DFT results

At the PET-OMat-S (machine-learned potential) level, Mg-site Li in cubic AgGaMgPt (space group #216) (1 in every 8 substituted) shows a substitution energy of -0.10 eV. According to r²SCAN, Pd4CuSn (space group C2/m) has a lattice constant a of 4.644 Å, a lattice constant b of 8.754 Å, a lattice constant c of 4.622 Å, a density of 11.07 g/cm³, a mean distance to the nearest neighbour of 2.706 Å and a β of the conventional cell of 103.8 °. At the optB88-vdW level, orthorhombic As3InRh4Sr2 (space group #21) shows a density of states within about 0.4 eV of the Fermi level of 0.612 states/eV per atom. According to r²SCAN, monoclinic Ba2Ga4PSe7 (space group #3) (two solute atoms far from each other) has a net spin moment of the cell of 2 μB, a largest spin moment on one atom of 0.449 μB and an interaction energy of the pair (negative for attraction) of -0.003 eV. At the r²SCAN level, cubic Cu3MnN (space group #221) shows a magnetic moment of 0.89 μB per atom. At the vdW-DF-C09 level, Ta-site Ir (site 1 of 2) in monoclinic LuO8Ta2Y (space group #5) (1 in every 4 substituted) shows a calculated widest gap near the Fermi level of 1.451 eV and a calculated gap between filled and empty levels of 0.000 eV. According to PBEsol, Fe12PtPd3 (space group Im-3m) has a lattice constant a of 7.345 Å. According to PBEsol, NiAuSnBi (space group P3m1) has an elastic Debye temperature of 202.8 K. According to LDA, a neutral Se vacancy defect (4-fold site) in tetragonal Co4PdSe8 (space group #119) (26-atom simulation cell) has a density of states within about 0.4 eV of the Fermi level of 0.719 states/eV per atom. According to PBEsol, tetragonal Ga5P4Sb (space group #82) has a formation energy of -0.33 eV per atom. According to r2SCAN+D3(BJ)-ATM, a cubic NSc6Sn2(111) slab (space group #225) (thickness t = 20.5 Å) has a surface energy of 1.35 J/m². According to PET-OMat-S (machine-learned potential), a hexagonal BaCaS2(11-20) slab (space group #194) (thickness t = 6.2 Å) has a surface energy of 0.62 J/m². According to HISS, a dittmarite-type H2KNiO5P(100) slab (thickness t = 11.0 Å) has an electron affinity of 1.83 eV. At the PET-OMat-S (machine-learned potential) level, TiRu2NiAlSi (space group I4mm) shows a bulk modulus of 202 GPa. At the HSE06 level, Al-site Cr in double perovskite strontium aluminum tantalate (1 in every 4 substituted) shows a calculated widest gap near the Fermi level of 4.388 eV, a calculated gap between filled and empty levels of 4.388 eV, a net spin moment of the cell of 3 μB and a largest spin moment on one atom of 2.780 μB. According to r2SCAN+D3(BJ), a (001)-oriented surface of monoclinic SnNb2O6 (tin niobate) (space group #15) (thickness t = 5.6 Å) (remark: doubtful: the cells may differ in a second way, such as a distortion that only some of them made, so their differences needn't come from the stated change) has an ionization energy of 7.25 eV. At the MVS level, a neutral C vacancy defect (site 3 of 4) in monoclinic C6Ta5Zr (space group #10) (24-atom simulation cell) shows a density of states within about 0.4 eV of the Fermi level of 0.308 states/eV per atom. At the HSE06 level, CrPO5 (space group P4/n) shows a magnetic moment of 0.14 μB per atom. According to r2SCAN+rVV10, a rhombohedral O12Sc6Ta(11-20) slab (space group #148) (thickness t = 9.2 Å) has an ionization energy of 5.55 eV. According to DD-r2SCANH, tetragonal BaLi2O4Ti (space group #121) has a calculated widest gap near the Fermi level of 7.511 eV and a calculated gap between filled and empty levels of 7.511 eV. At the PBEsol level, neutral Fe on the Sn site in cubic FeRuSnZr (space group #216) (32-atom supercell, referenced to the pure elements) shows a formation energy of 1.95 eV. According to LDA, the (311) surface of L12 TiIr3 (space group Pm-3m) (6.9 Å film) has a density of states within about 0.2 eV of the Fermi level of 1.012 states/eV per atom. At the HSE06 level, a neutral La vacancy defect (7-fold site) in orthorhombic La3O7Sb (space group #63) (44-atom supercell, referenced to the pure elements) shows a formation energy of 14.55 eV. According to HSE06, a sheet of rhombohedral Ca2HgI4 (space group #166) (1-layer-thick film) has a calculated smallest direct gap of 4.088 eV and a hole mass (harmonic mean over directions) of 2.511 m_e.